{"compound": "tetragonal TiFePd14", "space_group": "P4/mmm", "method": "r²SCAN + SOC", "magnetic anisotropy constant [MJ/m³]": -0.15, "magnetic anisotropy energy [meV per magnetic atom]": -0.22}
{"compound": "orthorhombic MnNi4Pt5", "space_group": "Pmmm", "method": "r²SCAN + SOC", "magnetic anisotropy constant [MJ/m³]": 0.71, "magnetic anisotropy energy [meV per magnetic atom]": 0.12}
{"compound": "WCr3Ni12", "space_group": "P4/mmm", "method": "r²SCAN + SOC", "magnetic anisotropy constant [MJ/m³]": 0.51, "magnetic anisotropy energy [meV per magnetic atom]": 0.19, "magnetic anisotropy field [T]": 2.3, "magnetic hardness parameter": 1.44, "bound on the energy product [kJ/m³]": 62}
{"compound": "CoCrSe3", "space_group": "Cmc21", "method": "r²SCAN + SOC", "magnetic anisotropy constant [MJ/m³]": 0.54, "magnetic anisotropy energy [meV per magnetic atom]": 0.16, "magnetic anisotropy field [T]": 2.5, "magnetic hardness parameter": 1.53, "bound on the energy product [kJ/m³]": 58}
{"compound": "orthorhombic TiV2Cr2", "space_group": "Cmcm", "method": "r²SCAN + SOC", "magnetic anisotropy constant [MJ/m³]": 0.040, "magnetic anisotropy energy [meV per magnetic atom]": 0.0043}
{"compound": "orthorhombic Au2MnGe", "space_group": "Pmma", "method": "r²SCAN + SOC", "magnetic anisotropy constant [MJ/m³]": 0.38, "magnetic anisotropy energy [meV per magnetic atom]": 0.17}
{"compound": "cubic CoNiCuSi", "space_group": "F-43m", "method": "r²SCAN + SOC", "magnetic anisotropy constant [MJ/m³]": 0.085, "magnetic anisotropy energy [meV per magnetic atom]": 0.023}
{"compound": "tetragonal BaY2MnS5", "space_group": "I4/mcm", "method": "r²SCAN + SOC", "magnetic anisotropy constant [MJ/m³]": 0.023, "magnetic anisotropy energy [meV per magnetic atom]": 0.030}